DFT results

* Mn5SSe3Te (space group #160), at the lattice parameters of Zn5SSe3Te: DFT (LDA) calculated band gap 0.00 eV
* In2HfBr6 (space group #12): DFT-PBEsol formation energy -1.21 eV/atom
* In5AsP2SO2 (space group #25): DFT-r2SCAN volume 25.0 Å³/atom
* Mn4Fe2GeSi (space group #115), 8 GPa: DFT-HSE06 (remark: doubtful: the run may have ended in a false, metastable or unconverged electronic or spin state) density of states within about 0.2 eV of the Fermi level 0.399 states/eV per atom, spin polarisation near the Fermi level -40.76 %, largest spin moment on one atom 4.029 μB
* BaNi3Cu2 (space group #191): DFT-r2SCAN formation energy 0.08 eV/atom
* Cs2K3NaH4Br2 (space group Amm2): DFT-PBEsol static dielectric constant 5.8
* C40 MoSi2, shear strain of +3.6% between the [1-100] and [0001] directions: DFT-r2SCAN lowest optical phonon at the zone centre (negative if imaginary) 199.1 cm⁻¹
* Pd3In (space group #221), -0.8% uniaxial deformation along [110]: DFT-HSE06 calculated band gap 0.00 eV
* ZnBeSe2 (space group #122), shear strain of +3% between the [110] and [001] directions: DFT-r2SCAN mean distance to the nearest neighbour 2.285 Å, shortest distance from Zn to its first shell of neighbours 2.435 Å, longest distance from Zn to its first shell of neighbours 2.455 Å
* Co2ZnSn (space group Fm-3m): PET-OMat-S (machine-learned potential) shear modulus (Hill average) 47.23 GPa, Young's modulus (Hill average) 127.8 GPa, elastic constant C11 169.9 GPa, elastic constant C12 132.4 GPa, elastic constant C44 86.07 GPa, Poisson's ratio (Hill average) 0.353
* LaPdGa3 (space group I4mm): SOGGA volume 19.3 Å³/atom
* TeO3 (space group R-3c), +1% uniaxial strain along [0001]: DFT-HSE06 calculated smallest direct gap 2.809 eV